PBE predicts that the tetragonal Sb<sub>2</sub>POCl(100) surface (space group P4/nmm) (5.8-Å-thick slab) has a calculated energy gap of 0.00 eV. PBE gives HfZrSn2S8 (space group C222) (remark: doubtful) a hole conductivity effective mass (directional harmonic mean) of 1.112 m_0. PBE gives O<sub>N</sub> (site 2 of 4) in orthorhombic BaCa<sub>3</sub>Zn<sub>2</sub>N<sub>4</sub> (space group Amm2) (1/12 substitution) a substitutional energy of -2.72 eV. PBE gives fluorite-type LuH2 (space group Fm-3m) a lattice constant a of 5.018 Å, a volumetric mass density of 9.302 g/cm3, a nearest-neighbor distance averaged over all atoms of 2.173 Å and a smallest interatomic separation of 2.173 Å. Experimentally, LuH2 (Fm-3m) has a = 5.033 Å (fluorite type) and a density of 9.22 g/cm³ (fluorite). PBE predicts that the trigonal HfZrCN(11-20) surface (space group P3m1) (8.0-Å-thick slab) has a nearest-neighbor distance averaged over all atoms of 2.181 Å, a geometric slab thickness excluding atomic radii of 6.410 Å and a smallest interatomic separation of 2.091 Å. PBE predicts that the trigonal AgGaO<sub>2</sub>(11-20) surface (space group P3m1) (4.7-Å-thick slab) (remark: doubtful: it includes the strain energy of another functional's geometry) has a surface energy γ of 0.15 J m⁻². r²SCAN predicts that Hf<sub>Ta</sub> (q = 0) in rhombohedral HfTa<sub>3</sub>C<sub>4</sub> (space group R-3m) (+3% biaxial (111) strain, 32-atom supercell, elemental reference states) (remark: doubtful: it includes the strain energy of another functional's geometry) has a defect formation enthalpy ΔH<sub>f</sub> of -1.16 eV. LDA gives a (010)-oriented surface of tsumgallite (HGaO<sub>2</sub>) (6.0-Å-thick slab) an ionization energy of 7.73 eV. MACE-MPA-0 (machine-learned potential) gives tetragonal MgZnO<sub>2</sub> (space group P4/mmm) a mixing energy relative to MgO and ZnO in the Fm-3m structure of -9.109 meV atom⁻¹. r²SCAN predicts that the orthorhombic TaWN<sub>2</sub>(100) surface (space group Imm2) (4.3-Å-thick slab) has a vacuum work function of 4.05 eV. PW91 predicts that V<sub>N</sub> (q = 0) in a sheet of Al<sub>2</sub>BN<sub>3</sub> (24-atom host supercell) has a net spin magnetisation per cell of 1 μB and a maximum local spin moment of 0.070 μB. LDA gives ZrCo6Si4Ge2 (space group P3m1) a mean atomic volume of 11.8 Å3/atom. r²SCAN predicts that CaMg3F8 (space group Pm-3m) has a formation energy from the elements of -3.81 eV per atom. PBEsol predicts that a thin (11-20)-oriented layer of NiCu (≈7-Å-thick layer, film plane {110} in the underlying cubic frame, outermost Cu exchanged for Ag) has a nearest-neighbor distance averaged over all atoms of 2.413 Å, a thickness d from the bottommost to the topmost atom of 6.777 Å and a nearest-neighbor distance between a substituted site and the rest of the film of 2.526 Å. MACE-MPA-0+D3(BJ) (machine-learned potential) gives triclinic Ga<sub>5</sub>AlSb<sub>2</sub>As<sub>4</sub> (space group P1) a mean atomic volume of 24.6 Å3/atom. MACE-MPA-0+D3(BJ) (machine-learned potential) predicts that P<sub>Se</sub> in hexagonal MoSeTe (space group P-6m2) (1/8 substitution) has a substitutional energy of 1.17 eV. PBEsol gives V<sub>Fe</sub> (q = 0) (site 1 of 2) in monoclinic LuScFe<sub>4</sub>O<sub>8</sub> (space group C2/m) (28-atom host supercell) (remark: not the ground state) an electronic DOS in a window of about ±0.4 eV centered on the Fermi energy of 0.506 states/eV per atom, a DOS spin polarization near E<sub>F</sub> of -50.02 %, a net spin magnetisation per cell of 29.86 μB and a maximum local spin moment of 3.542 μB. HSE06 predicts that the trigonal TlAlPAs(11-20) surface (space group P3m1) (12.3-Å-thick slab) has a calculated lowest direct band-gap energy E<sub>dir</sub> of 1.098 eV. HSE06 predicts that a 2D slab of In<sub>2</sub>SeS has a calculated largest spacing between adjacent energy levels near the Fermi level of 2.689 eV and a calculated occupied-unoccupied gap of 2.689 eV. r²SCAN gives rhombohedral KGeI<sub>3</sub> (space group R3m) a highest Gamma-point phonon wavenumber of the calculated cell of 175.5 cm-1. PET-OMat-S (machine-learned potential) predicts that Al substituting for Cd in SnCdSe2 (space group P4/mmm) (1 in 8) has a substitutional energy of 0.05 eV. MACE-MPA-0 (machine-learned potential) predicts that Li<sub>i</sub> (q = 0) in beta-Sn<sub>3</sub>N<sub>4</sub> (space group P6<sub>3</sub>/m) (supercell size: 28 atoms, chemical potential limit: N-rich) has a defect formation enthalpy ΔH<sub>f</sub> of -0.96 eV. PBEsol gives MgZnLa4O8 (space group Cmmm) a volumetric mass density of 6.820 g/cm3, a nearest-neighbor distance averaged over all atoms of 2.125 Å, a lattice constant a of 5.484 Å, a lattice constant b of 12.51 Å, a lattice parameter c of 5.487 Å and an average distance from Mg to its 4 nearest neighbors of 1.924 Å. PBEsol predicts that K2H4PN (space group Pm) (remark: doubtful: it includes the strain energy of another functional's geometry) has a mixing energy relative to KH<sub>2</sub>N and KH<sub>2</sub>P in the P21/m structure of 11.38 meV atom⁻¹. r2SCAN+D3(BJ) gives Zn<sub>Ge</sub> in C54 TiGe<sub>2</sub> (1/24 substitution) an electronic DOS in a window of about ±0.4 eV centered on the Fermi energy of 0.382 states/eV per atom. PBEsol gives the tetragonal MoGeSi(110) surface (space group I4mm) (11.6-Å-thick slab) a vacuum work function of 4.29 eV. PBE+D3(BJ) predicts that a 2D slab of rhombohedral InGaS<sub>2</sub> (space group R3m) (1 layer thick) has a hole conductivity effective mass (directional harmonic mean) of 3.889 m_0. PBE predicts that the tetragonal CoAl<sub>2</sub>(001) surface (space group I4/mmm) (4.1-Å-thick slab) has a surface energy γ of 1.55 J m⁻². PBEsol gives Sn<sub>Al</sub> in tetragonal Ga<sub>2</sub>AlN<sub>3</sub> (space group I-4m2) (1/5 substitution) a substitutional energy of 4.73 eV. r²SCAN predicts that V<sub>Al</sub> (q = 0) in S phase (MgCuAl<sub>2</sub>) (32-atom host supercell) has a mean outward relaxation of the nearest neighbours around the defect of -0.028 Å and a greatest distance moved by any host atom of 0.169 Å. LDA gives Rb3TaO8 (space group I-42m) (remark: doubtful: it includes the strain energy of another functional's geometry) a formation energy from the elements of -1.72 eV per atom. PBE gives V<sub>Li</sub> (q = 0) in rhombohedral LiNbO<sub>3</sub> (space group R3c) (relative to the pure elements, supercell of 40 atoms) a defect formation enthalpy ΔH<sub>f</sub> of 5.04 eV.